* hexagonal NNp [P6₃mc]: DFT (LDA) (remark: without LO-TO splitting) top zone-centre optical mode 381 cm^-1
* cubic HfMoO₆Sr₂ [Fm-3m]: AM05 (remark: doubtful: it includes the strain energy of another functional's geometry) E_form -2.79 eV atom⁻¹
* orthorhombic AuGa₄PdTi₂ [Amm2]: MACE-MPA-0 (machine-learned potential) (remark: doubtful: it relaxed to a cell whose proportions differ from the given one's by over 8%) E_form -0.41 eV atom⁻¹
* trigonal BeSe₃SnZn [P3m1]: DFT-PBEsol atomic volume 23.7 Å³/atom
* tetragonal Au₃Ta₂ [I4/mmm], -1% uniaxial strain parallel to [100]: vdW-DF3-opt1 calculated band gap 0.00 eV
* rhombohedral As₂BaCu₄ [R-3m], +1.6% (0001) biaxial strain, out-of-plane dimension fixed: DFT-r2SCAN electronic DOS in a window of about ±0.2 eV centered on the Fermi energy 0.190 states/eV per atom, average in-plane normal stress (+ tensile, − compressive) 3.195 GPa
* In5AlN3As3 [P3m1]: MS-B86bl (remark: doubtful: it includes the strain energy of another functional's geometry) E_form 0.08 eV atom⁻¹
* tetragonal CrHfPt₆ [P4/mmm]: PET-OMat-S (machine-learned potential) atomic volume 15.7 Å³/atom